Calculations on SrSiN₂ in No. 14 with HSE06 yield a HSE06 conduction-band complexity factor of 1, a HSE06 conduction-band effective mass in the light-mass direction of 0.32 m₀, an effective mass m* of electrons along the axis of largest mass from the HSE06 hybrid functional of 0.54 m₀, a HSE06 minimum direct CB1–CB2 splitting near the CBM of 0.58 eV, an assured electron Fermi-surface complexity factor Nv*K* at the HSE06 level of 1 and an assured electron DOS mass mde calculated with the HSE06 hybrid functional of 0.43 m₀.

Calculations on the (101̄0) surface of CsTlO₂ in No. 194 with r2SCAN yield a specific surface energy of 0.3 J/m^2.

With r²SCAN+rVV10, we obtain for CuC6N5H4 in P-1 a G-modulus of 12 GPa and a Young's modulus E of 30 GPa.

With HSE06, as a correction to r²SCAN+rVV10, we obtain for the (1 1 0) surface of ordered Mg₀.₅Hg₀.₅Te in No. 122 (remark: about 0.3 eV more on a face of like energy) a HSE06 ionization potential of 5.80 eV and an EA (HSE06, most stable surface) of 4.03 eV.

Calculations on Hf₄Al₃ in No. 191 with r2SCAN yield an incompressibility of 122 GPa.

Calculations on Ag8Au in I4/mmm with r²SCAN+rVV10 yield a volume per atom of 17 Å3/atom.

Calculations on Ca₂CuO₃ in No. 71 with r2SCAN yield a formation energy per atom of -2.4 eV atom⁻¹.

With r2SCAN, we obtain for Pr₂Zr₃O₈Cl₂ in No. 60 an incompressibility of 68 GPa.

Calculations on Bi₁₅FeV₁₆O₆₄ in No. 119 with r2SCAN yield a crystal density of 6.17 g cm⁻³, an energy relative to competing phases of 18 meV per atom and an atomisation energy per atom of 5.18 eV atom⁻¹.

With r²SCAN, harmonic, we obtain for Ni₃PdGe₄ in No. 11 a r2SCAN-calculated lowest optical vibrational frequency at Γ (minus sign for imaginary modes) of 63 1/cm, an ω_max(Γ) (r2SCAN, no LO-TO splitting) of 275 1/cm, a min. cell-doubling phonon freq. (r2SCAN, imaginary as negative) of 36 1/cm, a wavenumber of the largest imaginary mode at the r²SCAN level (written as negative, 0 if absent) of 0 1/cm, a highest phonon frequency calculated with r2SCAN of 275 1/cm and a mean phonon wavenumber at the r²SCAN level of 173 1/cm.

In experiments on CuAlSe2 (I-42d), the bulk modulus is 84 GPa (chalcopyrite). Calculations on chalcopyrite CuAlSe₂ with r2SCAN yield an incompressibility of 72 GPa.

Calculations on ScPtSi₂ in No. 62 with r2SCAN yield a crystal density of 7.25 g cm⁻³, an energy relative to competing phases of 52 meV per atom, an atomisation energy per atom of 5.66 eV atom⁻¹ and an electronic DOS g(EF) of 0.37 per eV per atom.